Within SevenNet-0 (machine-learned potential), BiIn3O6 (space group R3) is found to have an energy of formation of -1.5 eV per atom.